Formula; Symmetry; System; Method; Remark; Result
TaNbVC2; #160; -; PBEsol+DMFT; -; "maximum long-time d-shell magnetic moment in the paramagnetic phase 0.126 μB; largest instantaneous d-shell magnetic moment 1.750 μB"
La4AuBr5(010) slab; #12; slab thickness = 4.1 Å; vdW-DF2; doubtful; work function 2.7 eV
CsGdS2; #166; point defect Rb_Cs, 1-in-7 replacement; MACE-MPA-0 (machine-learned potential); -; substitution energy 0.0 eV
KAuBr6; #2; point defect V_Br (q = 0) (3-fold site), 32-atom supercell; r2SCAN; -; "theoretical largest energy gap near the Fermi level 0.840 eV; theoretical HOMO-LUMO gap 0.840 eV"
PdBiSe; #156; point defect V_Se (q = 0), 27-atom supercell; PBEsol; -; average DOS within approximately ±0.4 eV of the Fermi level 0.430 states/eV per atom
MgYAuCu; F-43m; (110) surface, 4.7 Å film; r2SCAN; -; "mean nearest-neighbour distance 2.748 Å; geometric slab thickness excluding atomic radii 2.662 Å; shortest nearest-neighbor distance 2.732 Å"
Ti5TaAl6; #65; point defect Zr_Ti (next to 8 Al, 1 Ta and 3 Ti), 1-in-15 replacement; optB88-vdW; -; average DOS within approximately ±0.4 eV of the Fermi level 0.776 states/eV per atom
Zr3Ti3N; #1; -; PBEsol; -; average volume per atom 17 Å³ per atom
Zr3CoGe2(001) slab; #62; slab thickness = 15.6 Å; r2SCAN; -; work function 4.0 eV
CoPt3Ni2; #12; -; SevenNet-l3i5 (machine-learned potential); -; average volume per atom 13 Å³ per atom
HfVBr6; #162; point defect Hf_i (q = 0), 24-atom supercell; LDA; -; "M_tot per cell 8.933 μB; largest local spin magnetic moment μ_spin 2.233 μB"
CsGaBr4(100) slab; #62; slab thickness = 12.2 Å; HSE12; -; electron affinity χ 2.6 eV
Ga3Al3P2As4; #6; -; HSE06; -; "theoretical largest energy gap near the Fermi level 1.921 eV; theoretical HOMO-LUMO gap 1.921 eV"
Pt4Pd4Bi; #139; point defect H_i (q = 0), relative to the pure elements, supercell of 27 atoms; PBEsol; -; E_form 0.0 eV
Au2Cu2SnSb(100) slab; #107; slab thickness = 8.3 Å; HSE06; -; work function 4.5 eV
CdZnO2; P3m1; In substituting for Cd (site 2 of 3), 11.1% In; TPSS; -; theoretical HOMO-LUMO gap 0.000 eV